First-principles data

- CaCF [C2/m]: DFT-r2SCAN mean net atomic charge of Ca from Bader analysis 1.63 e, mean net atomic charge of C from Bader analysis -0.78 e, mean net atomic charge of F from Bader analysis -0.86 e
- Y<sub>4</sub>Pd<sub>12</sub>Al [Im-3m]: DFT-r2SCAN mean net atomic charge of Y from Bader analysis 1.78 e, mean net atomic charge of Pd from Bader analysis -0.75 e, mean net atomic charge of Al from Bader analysis 1.93 e
- C6H15Cu6NS5 [P-1]: r2SCAN+rVV10 mean net atomic charge of N from Bader analysis -1.49 e, mean net atomic charge of H from Bader analysis 0.05 e, mean net atomic charge of Cu from Bader analysis 0.47 e, mean net atomic charge of C from Bader analysis 0.02 e, mean net atomic charge of S from Bader analysis -0.45 e
- Cs<sub>5</sub>TaS<sub>4</sub>Br<sub>2</sub> [Amm2]: r2SCAN+rVV10 mean net atomic charge of Cs from Bader analysis 0.83 e, mean net atomic charge of Ta from Bader analysis 2.09 e, mean net atomic charge of S from Bader analysis -1.14 e, mean net atomic charge of Br from Bader analysis -0.83 e
- BaY3Ru [P63/mmc]: DFT-r2SCAN mean net atomic charge of Ba from Bader analysis 0.70 e, mean net atomic charge of Y from Bader analysis 0.67 e, mean net atomic charge of Ru from Bader analysis -2.72 e
- RhPt<sub>3</sub> [I4/mmm]: DFT-r2SCAN mean net atomic charge of Rh from Bader analysis 0.30 e, mean net atomic charge of Pt from Bader analysis -0.10 e
- ZnScGaO<sub>4</sub> [R3m]: DFT-r2SCAN mean net atomic charge of Zn from Bader analysis 1.31 e, mean net atomic charge of Sc from Bader analysis 2.12 e, mean net atomic charge of Ga from Bader analysis 1.99 e, mean net atomic charge of O from Bader analysis -1.35 e
- ZnBeO<sub>2</sub> [I-42d]: DFT-r2SCAN mean net atomic charge of Zn from Bader analysis 1.27 e, mean net atomic charge of Be from Bader analysis 1.76 e, mean net atomic charge of O from Bader analysis -1.51 e
- Y<sub>2</sub>Ti<sub>4</sub>Si<sub>3</sub>N<sub>3</sub> [C2/c]: DFT-r2SCAN mean net atomic charge of Y from Bader analysis 1.63 e, mean net atomic charge of Ti from Bader analysis 1.48 e, mean net atomic charge of Si from Bader analysis -1.18 e, mean net atomic charge of N from Bader analysis -1.89 e
- SrPt2Sn2 [P4/nmm]: DFT-r2SCAN mean net atomic charge of Sr from Bader analysis 1.45 e, mean net atomic charge of Pt from Bader analysis -1.26 e, mean net atomic charge of Sn from Bader analysis 0.54 e
- Rb2TaBr4Cl2 [C2/m]: r2SCAN+rVV10 mean net atomic charge of Rb from Bader analysis 0.87 e, mean net atomic charge of Ta from Bader analysis 2.14 e, mean net atomic charge of Br from Bader analysis -0.65 e, mean net atomic charge of Cl from Bader analysis -0.64 e
- K<sub>3</sub>ZrSe<sub>3</sub> [C2/m]: r2SCAN+rVV10 mean net atomic charge of K from Bader analysis 0.81 e, mean net atomic charge of Zr from Bader analysis 1.60 e, mean net atomic charge of Se from Bader analysis -1.34 e
- Zr<sub>2</sub>Ru [P4/mmm]: DFT-r2SCAN mean net atomic charge of Zr from Bader analysis 0.82 e, mean net atomic charge of Ru from Bader analysis -1.65 e
- TlSe-type thallium monosulfide: r2SCAN+rVV10 mean net atomic charge of Tl from Bader analysis 0.77 e, mean net atomic charge of S from Bader analysis -0.77 e
- potassium hydrogen disilicate [C2/m]: DFT-r2SCAN mean net atomic charge of K from Bader analysis 0.89 e, mean net atomic charge of H from Bader analysis 0.67 e, mean net atomic charge of Si from Bader analysis 3.34 e, mean net atomic charge of O from Bader analysis -1.65 e
- manganese(IV) sulfate [C2/m]: r2SCAN+U+rVV10 mean net atomic charge of Mn from Bader analysis 2.04 e, mean net atomic charge of S from Bader analysis 4.00 e, mean net atomic charge of O from Bader analysis -1.26 e
- C<sub>11</sub>H<sub>11</sub>BrO<sub>2</sub>S [P-1]: r2SCAN+rVV10 mean net atomic charge of C from Bader analysis -0.07 e, mean net atomic charge of H from Bader analysis 0.09 e, mean net atomic charge of O from Bader analysis -1.38 e, mean net atomic charge of S from Bader analysis 2.65 e, mean net atomic charge of Br from Bader analysis -0.10 e
- MnFe<sub>3</sub>Ni<sub>6</sub> [P2<sub>1</sub>/m]: DFT-r2SCAN mean net atomic charge of Mn from Bader analysis 0.61 e, mean net atomic charge of Fe from Bader analysis 0.36 e, mean net atomic charge of Ni from Bader analysis -0.28 e
- K<sub>3</sub>NaTh<sub>2</sub>Se<sub>6</sub> [C2/m]: r2SCAN+rVV10 mean net atomic charge of K from Bader analysis 0.80 e, mean net atomic charge of Na from Bader analysis 0.86 e, mean net atomic charge of Th from Bader analysis 2.24 e, mean net atomic charge of Se from Bader analysis -1.29 e
- NiPt2S4 [Fd-3m]: DFT-r2SCAN mean net atomic charge of Ni from Bader analysis 0.49 e, mean net atomic charge of Pt from Bader analysis 0.51 e, mean net atomic charge of S from Bader analysis -0.38 e
- TlCuPuS<sub>3</sub> [Cmcm]: DFT-r2SCAN mean net atomic charge of Tl from Bader analysis 0.68 e, mean net atomic charge of Cu from Bader analysis 0.48 e, mean net atomic charge of Pu from Bader analysis 1.90 e, mean net atomic charge of S from Bader analysis -1.02 e
- BaLaSb<sub>2</sub>Te<sub>6</sub> [P2<sub>1</sub>/c]: r2SCAN+rVV10 mean net atomic charge of Ba from Bader analysis 1.41 e, mean net atomic charge of La from Bader analysis 1.71 e, mean net atomic charge of Sb from Bader analysis 0.61 e, mean net atomic charge of Te from Bader analysis -0.72 e
- trirutile-type lithium hexafluoromolybdate(IV): r2SCAN+U mean net atomic charge of Li from Bader analysis 0.92 e, mean net atomic charge of Mo from Bader analysis 2.64 e, mean net atomic charge of F from Bader analysis -0.75 e
- PuPt<sub>4</sub>Au [F-43m]: DFT-r2SCAN mean net atomic charge of Pu from Bader analysis 1.76 e, mean net atomic charge of Pt from Bader analysis -0.38 e, mean net atomic charge of Au from Bader analysis -0.23 e
- Na<sub>3</sub>PoS<sub>2</sub> [Ibam]: r2SCAN+rVV10 mean net atomic charge of Na from Bader analysis 0.85 e, mean net atomic charge of Po from Bader analysis 0.16 e, mean net atomic charge of S from Bader analysis -1.35 e
- HfMnB<sub>4</sub> [Pbam]: DFT-r2SCAN mean net atomic charge of Hf from Bader analysis 1.91 e, mean net atomic charge of Mn from Bader analysis 0.63 e, mean net atomic charge of B from Bader analysis -0.64 e
- Na2AuInI6 [R3]: r2SCAN+rVV10 mean net atomic charge of Na from Bader analysis 0.86 e, mean net atomic charge of Au from Bader analysis 0.04 e, mean net atomic charge of In from Bader analysis 1.21 e, mean net atomic charge of I from Bader analysis -0.50 e
- KTlZn<sub>2</sub>Cl<sub>8</sub> [C2/m]: r2SCAN+rVV10 mean net atomic charge of K from Bader analysis 0.89 e, mean net atomic charge of Tl from Bader analysis 1.40 e, mean net atomic charge of Zn from Bader analysis 1.18 e, mean net atomic charge of Cl from Bader analysis -0.58 e
- C<sub>8</sub>H<sub>12</sub>FeN<sub>2</sub>O<sub>4</sub>S [Pmc2<sub>1</sub>]: r2SCAN+rVV10 mean net atomic charge of N from Bader analysis -1.15 e, mean net atomic charge of H from Bader analysis 0.17 e, mean net atomic charge of Fe from Bader analysis 1.46 e, mean net atomic charge of C from Bader analysis 0.05 e, mean net atomic charge of O from Bader analysis -1.42 e, mean net atomic charge of S from Bader analysis 4.05 e
- Mn4AuZnN2 [Amm2]: DFT-r2SCAN mean net atomic charge of Mn from Bader analysis 1.03 e, mean net atomic charge of Au from Bader analysis -0.66 e, mean net atomic charge of Zn from Bader analysis -0.27 e, mean net atomic charge of N from Bader analysis -1.60 e
- Y<sub>4</sub>ZnPSe<sub>2</sub> [P2/m]: DFT-r2SCAN mean net atomic charge of Y from Bader analysis 1.72 e, mean net atomic charge of Zn from Bader analysis -1.78 e, mean net atomic charge of P from Bader analysis -2.03 e, mean net atomic charge of Se from Bader analysis -1.52 e
- KZnSbTe3 [P21/m]: r2SCAN+rVV10 mean net atomic charge of K from Bader analysis 0.81 e, mean net atomic charge of Zn from Bader analysis 0.56 e, mean net atomic charge of Sb from Bader analysis 0.71 e, mean net atomic charge of Te from Bader analysis -0.69 e